Calculated properties

Task: estimate the r2SCAN+rVV10 with HSE06 band edges result for cubic GaSb(100) with a cubic KCl(100) overlayer.
Answer: band offset VBM(KCl) − VBM(GaSb) -4.21 eV and band offset CBM(KCl) − CBM(GaSb) 1.77 eV

Task: estimate the r2SCAN+rVV10 with HSE06 band edges result for t-ZrO₂(001) with a cubic SrO(100) overlayer.
Answer: band offset VBM(SrO) − VBM(ZrO₂) 2.10 eV and band offset CBM(SrO) − CBM(ZrO₂) 1.18 eV

Task: estimate the r2SCAN+rVV10 with HSE06 band edges result for Fm-3m LiBr(100) on P3121 Te(10-10).
Answer: band offset VBM(LiBr) − VBM(Te) -2.52 eV and band offset CBM(LiBr) − CBM(Te) 3.21 eV

Task: estimate the r2SCAN+rVV10 with HSE06 band edges result for rhombohedral B₆As(01-12) with an orthorhombic Mg₂SiO₄(101) overlayer.
Answer: band offset VBM(Mg₂SiO₄) − VBM(B₆As) -2.92 eV and band offset CBM(Mg₂SiO₄) − CBM(B₆As) 0.468 eV

Q: What does r2SCAN+rVV10 with HSE06 band edges give for orthorhombic Si₂N₂O(110) with a 4H SiC(11-20) overlayer?
A: The band offset VBM(SiC) − VBM(Si₂N₂O) is 1.87 eV and the band offset CBM(SiC) − CBM(Si₂N₂O) is -1.64 eV.

Task: estimate the r2SCAN+rVV10 with HSE06 band edges result for tetragonal CuBSe₂(101) with a B1 MgO(100) overlayer, coincidence cell 2.
Answer: band offset VBM(MgO) − VBM(CuBSe₂) -2.40 eV and band offset CBM(MgO) − CBM(CuBSe₂) 1.95 eV

Q: What does r2SCAN+rVV10 with HSE06 band edges give for 4H SiC(10-10) with an orthorhombic LaYO₃(110) overlayer?
A: The band offset VBM(LaYO₃) − VBM(SiC) is -1.18 eV and the band offset CBM(LaYO₃) − CBM(SiC) is 2.03 eV.

Q: What does r2SCAN+rVV10 with HSE06 band edges give for cubic antiperovskite Sr₃BiN(100) with a cubic SrO(100) overlayer?
A: The band offset VBM(SrO) − VBM(Sr₃BiN) is -3.27 eV and the band offset CBM(SrO) − CBM(Sr₃BiN) is 0.784 eV.

Q: What does r2SCAN+rVV10 with HSE06 band edges give for cubic MgSe₂(110) with a cubic CdTe(110) overlayer, coincidence cell 2?
A: The band offset VBM(CdTe) − VBM(MgSe₂) is 0.843 eV and the band offset CBM(CdTe) − CBM(MgSe₂) is -0.532 eV.

Task: estimate the r2SCAN+rVV10 with HSE06 band edges result for hexagonal GaN(10-10) with an orthorhombic Si₂N₂O(110) overlayer.
Answer: band offset VBM(Si₂N₂O) − VBM(GaN) -0.278 eV and band offset CBM(Si₂N₂O) − CBM(GaN) 3.17 eV

Task: estimate the r2SCAN+rVV10 with HSE06 band edges result for tetragonal Cu₂ZnSnSe₄(100) with a cubic ZnSe(100) overlayer.
Answer: band offset VBM(ZnSe) − VBM(Cu₂ZnSnSe₄) -0.632 eV and band offset CBM(ZnSe) − CBM(Cu₂ZnSnSe₄) 0.947 eV

Q: What does r2SCAN+rVV10 with HSE06 band edges give for orthorhombic Al₂TiO₅(010) with a trigonal ZrS₂(0001) overlayer?
A: The band offset VBM(ZrS₂) − VBM(Al₂TiO₅) is 2.41 eV and the band offset CBM(ZrS₂) − CBM(Al₂TiO₅) is -0.645 eV.

Q: What does r2SCAN+rVV10 with HSE06 band edges give for tetragonal CuGaS₂(101) with a cubic NaF(100) overlayer?
A: The band offset VBM(NaF) − VBM(CuGaS₂) is -3.47 eV and the band offset CBM(NaF) − CBM(CuGaS₂) is 3.18 eV.

Task: estimate the r2SCAN+rVV10 with HSE06 band edges result for tetragonal Ba₂OTe(001) with a cubic KCl(100) overlayer.
Answer: band offset VBM(KCl) − VBM(Ba₂OTe) -2.99 eV and band offset CBM(KCl) − CBM(Ba₂OTe) 1.19 eV

Task: estimate the r2SCAN+rVV10 with HSE06 band edges result for Fm-3m CaF2(111) on P-3m1 MgAl2C2(10-11), fit 2.
Answer: band offset VBM(CaF₂) − VBM(MgAl₂C₂) -6.90 eV and band offset CBM(CaF₂) − CBM(MgAl₂C₂) 0.0682 eV

Q: What does r2SCAN+rVV10 with HSE06 band edges give for orthorhombic CdP₂(100) with a tetragonal ZnGeP₂(100) overlayer?
A: The band offset VBM(ZnGeP₂) − VBM(CdP₂) is 0.230 eV and the band offset CBM(ZnGeP₂) − CBM(CdP₂) is -0.0201 eV.